{"formula": "ZnAu5", "sg": "P2/m, no. 10", "xc": "DFT (LDA)", "electronic density of states near the Fermi level (within about 0.4 eV) [states/eV per atom]": 0.271}
{"formula": "InCu4Pd", "sg": "Cmmm, no. 65", "xc": "DFT (LDA)", "electronic density of states near the Fermi level (within about 0.4 eV) [states/eV per atom]": 0.346}
{"formula": "Ru2MoCr3", "sg": "R-3m, no. 166", "xc": "DFT-PBEsol", "electronic density of states near the Fermi level (within about 0.4 eV) [states/eV per atom]": 0.801, "Hill-averaged shear modulus GH [GPa]": 125.1, "E_Hill [GPa]": 327.3, "max. Γ phonon freq. (computed cell) [1/cm]": 429.5, "ΔH_mix relative to Cr2Ru (Fd-3m) and Mo2Ru (Fd-3m) [meV atom⁻¹]": 25.49, "ν_VRH": 0.308}
{"formula": "La3ZnCdSn2", "sg": "Imm2", "xc": "MS2", "electronic density of states near the Fermi level (within about 0.4 eV) [states/eV per atom]": 0.858}
{"formula": "WTe3Se8", "sg": "R-3m, no. 166", "xc": "HISS", "electronic density of states near the Fermi level (within about 0.4 eV) [states/eV per atom]": 0.277}
{"formula": "Nb3In", "sg": "P4/mmm", "xc": "r2SCAN+rVV10", "electronic density of states near the Fermi level (within about 0.4 eV) [states/eV per atom]": 0.603}
{"formula": "Pt3CoMg4Sb4", "sg": "P-43m, no. 215", "xc": "DFT-r2SCAN", "electronic density of states near the Fermi level (within about 0.4 eV) [states/eV per atom]": 0.475, "max. Γ phonon freq. (computed cell) [1/cm]": 272.7, "ΔH_mix relative to MgCoSb (F-43m) and MgPtSb (F-43m) [meV atom⁻¹]": -13.34}
{"formula": "AlB2", "sg": "P6/mmm, no. 191", "xc": "DFT-r2SCAN", "electronic density of states near the Fermi level (within about 0.4 eV) [states/eV per atom]": 0.121, "max. Γ phonon freq. (computed cell) [1/cm]": 999.0}